Computed values

Crystal; Method; Remark; Pt-Br bond length to the leaving ligand in the reactant [Å]; sum of Wiberg-Mayer bond orders to the leaving ligand; k_rel (relaxed force constant) of the bond undergoing dissociation [N/m]; QTAIM charge of the leaving ligand in the reactant [e]; non-ZPE-corrected dissociation energy to fragments in their unrelaxed geometries [kJ mol⁻¹]
the gas-phase reaction PtBr → Pt + Br; PBE0-D3(BJ); spin-orbit coupling is treated only roughly; 2.266; 1.18; 254; -0.19; 299